Computed values

[ωB97M-V//ωB97X-D3(BJ)] the gas-phase silylation Ir(acac)(cod) + SiHCl3 → Ir(SiCl3)(cod) + Hacac, Hacac: acetylacetone (enol), acac: acetylacetonate, cod: 1,5-cyclooctadiene: Eckart transmission coefficient for the highest-energy transition state at 100 °C = 1, Eckart transmission coefficient for the highest-energy transition state at 200 °C = 1, Eckart transmission coefficient for the highest-energy transition state at 300 °C = 1, Eckart transmission coefficient for the highest-energy transition state at 400 °C = 1
[ωB97M-V//ωB97X-D3(BJ)] the gas-phase protolysis Sn(CH3)3(OH) + H2O → Sn(CH3)2(OH)2 + CH4: Eckart transmission coefficient for the highest-energy transition state at 100 °C = 3.2, Eckart transmission coefficient for the highest-energy transition state at 200 °C = 1.9, Eckart transmission coefficient for the highest-energy transition state at 300 °C = 1.5, Eckart transmission coefficient for the highest-energy transition state at 400 °C = 1.4
[ωB97M-V//ωB97X-D3(BJ)] the gas-phase protolysis WBr5 + (CH3)3CNH2 → W((CH3)3CNH)Br4 + HBr: Eckart transmission coefficient for the highest-energy transition state at 100 °C = 1.2, Eckart transmission coefficient for the highest-energy transition state at 200 °C = 1.1, Eckart transmission coefficient for the highest-energy transition state at 300 °C = 1.1, Eckart transmission coefficient for the highest-energy transition state at 400 °C = 1.1
[ωB97M-V//ωB97X-D3(BJ)] Co(CH₂CHCH₂)(CO)₃ + (CH₃)₂NNH₂ → Co(CH₃N(CH₃)NH)(CO)₃ + CH₃CHCH₂ (protonolysis, gas phase): Eckart transmission coefficient for the highest-energy transition state at 100 °C = 5.8, Eckart transmission coefficient for the highest-energy transition state at 200 °C = 2.7, Eckart transmission coefficient for the highest-energy transition state at 300 °C = 1.9, Eckart transmission coefficient for the highest-energy transition state at 400 °C = 1.6
[ωB97M-V//ωB97X-D3(BJ)] ligand redistribution MoH(O)₂Br(g) + AlH₃(g) → MoH₂(O)₂(g) + AlH₂Br(g): Eckart transmission coefficient for the highest-energy transition state at 100 °C = 1, Eckart transmission coefficient for the highest-energy transition state at 200 °C = 1, Eckart transmission coefficient for the highest-energy transition state at 300 °C = 1, Eckart transmission coefficient for the highest-energy transition state at 400 °C = 1
[ωB97M-V//ωB97X-D3(BJ)] ligand redistribution ReCl₅(g) + SiH(CH₃)₃(g) → ReHCl₄(g) + SiCl(CH₃)₃(g): Eckart transmission coefficient for the highest-energy transition state at 100 °C = 1, Eckart transmission coefficient for the highest-energy transition state at 200 °C = 1, Eckart transmission coefficient for the highest-energy transition state at 300 °C = 1, Eckart transmission coefficient for the highest-energy transition state at 400 °C = 1
[ωB97M-V//ωB97X-D3(BJ)] ligand redistribution MoH(O)₂Cl(g) + SiH₄(g) → MoH₂(O)₂(g) + SiH₃Cl(g): Eckart transmission coefficient for the highest-energy transition state at 100 °C = 1.1, Eckart transmission coefficient for the highest-energy transition state at 200 °C = 1, Eckart transmission coefficient for the highest-energy transition state at 300 °C = 1, Eckart transmission coefficient for the highest-energy transition state at 400 °C = 1
[ωB97M-V//ωB97X-D3(BJ)] gas-phase protolysis Cu(hfac)(vtms) + HI → Cu(vtms)I + Hhfac, Hhfac: hexafluoroacetylacetone (enol), hfac: hexafluoroacetylacetonate, vtms: vinyltrimethylsilane, SiC5H12: Eckart transmission coefficient for the highest-energy transition state at 100 °C = 1.2, Eckart transmission coefficient for the highest-energy transition state at 200 °C = 1.1, Eckart transmission coefficient for the highest-energy transition state at 300 °C = 1.1, Eckart transmission coefficient for the highest-energy transition state at 400 °C = 1.1
[ωB97M-V//ωB97X-D3(BJ)] gas-phase protonolysis Al(CH₃CH(CH₃)O)(CH₃O)(CH₃) + CH₃OH → Al(CH₃CH(CH₃)O)(CH₃O)₂ + CH₄: Eckart transmission coefficient for the highest-energy transition state at 100 °C = 1, Eckart transmission coefficient for the highest-energy transition state at 200 °C = 1, Eckart transmission coefficient for the highest-energy transition state at 300 °C = 1, Eckart transmission coefficient for the highest-energy transition state at 400 °C = 1
[ωB97M-V//ωB97X-D3(BJ)] reaction of Mo(OH)₃Cl₂ with H₂O to form Mo(OH)₄Cl and HCl in the gas phase: Eckart transmission coefficient for the highest-energy transition state at 100 °C = 1.1, Eckart transmission coefficient for the highest-energy transition state at 200 °C = 1.1, Eckart transmission coefficient for the highest-energy transition state at 300 °C = 1, Eckart transmission coefficient for the highest-energy transition state at 400 °C = 1
[ωB97M-V//ωB97X-D3(BJ)] gas-phase oxidative addition CuCp + SiH2Cl2 → CuH(SiHCl2)Cp: Eckart transmission coefficient κ at 100 °C (highest TS, triplet pathway) = 1, Eckart transmission coefficient κ at 200 °C (highest TS, triplet pathway) = 1, Eckart transmission coefficient κ at 300 °C (highest TS, triplet pathway) = 1, Eckart transmission coefficient κ at 400 °C (highest TS, triplet pathway) = 1
[ωB97M-V//ωB97X-D3(BJ)] reaction of SiH₂I₂ with (CH₃)₃CNH₂ to form SiH₂INHC(CH₃)₃ and HI in the gas phase: Eckart transmission coefficient for the highest-energy transition state at 100 °C = 1, Eckart transmission coefficient for the highest-energy transition state at 200 °C = 1, Eckart transmission coefficient for the highest-energy transition state at 300 °C = 1, Eckart transmission coefficient for the highest-energy transition state at 400 °C = 1
[ωB97M-V//ωB97X-D3(BJ)] the gas-phase protolysis MoBr4 + CH3OH → Mo(CH3O)Br3 + HBr: Eckart transmission coefficient for the highest-energy transition state at 100 °C = 1, Eckart transmission coefficient for the highest-energy transition state at 200 °C = 1, Eckart transmission coefficient for the highest-energy transition state at 300 °C = 1, Eckart transmission coefficient for the highest-energy transition state at 400 °C = 1
[ωB97M-V//ωB97X-D3(BJ)] gas-phase protolysis Rh(C2H4)2(acac) + PH3 → Rh(C2H4)2(PH2) + Hacac, Hacac: acetylacetone (enol), acac: acetylacetonate: Eckart transmission coefficient for the highest-energy transition state at 100 °C = 1, Eckart transmission coefficient for the highest-energy transition state at 200 °C = 1, Eckart transmission coefficient for the highest-energy transition state at 300 °C = 1, Eckart transmission coefficient for the highest-energy transition state at 400 °C = 1
[ωB97M-V//ωB97X-D3(BJ)] reaction of IrClF₅ with HCl to form IrCl₂F₄ and HF in the gas phase: Eckart transmission coefficient for the highest-energy transition state at 100 °C = 1, Eckart transmission coefficient for the highest-energy transition state at 200 °C = 1, Eckart transmission coefficient for the highest-energy transition state at 300 °C = 1, Eckart transmission coefficient for the highest-energy transition state at 400 °C = 1
[ωB97M-V//ωB97X-D3(BJ)] gas-phase abstraction Co(Me-amd)2 + H → Co(CH3NC(CH2)NCH3)(Me-amd) + H2, Me-amd: N,N'-dimethylacetamidinate: Eckart transmission coefficient for the highest-energy transition state at 100 °C = 4.7, Eckart transmission coefficient for the highest-energy transition state at 200 °C = 2.5, Eckart transmission coefficient for the highest-energy transition state at 300 °C = 1.9, Eckart transmission coefficient for the highest-energy transition state at 400 °C = 1.6